AlNdO₃ in Imma, #74, (121) facet | r2SCAN (remark: 4f levels left out) | VBM depth below vacuum 6.7 eV
AlBe₄CuO₆ in R3̄m, #166, (011̄2) facet | r2SCAN+U | VBM depth below vacuum 5.1 eV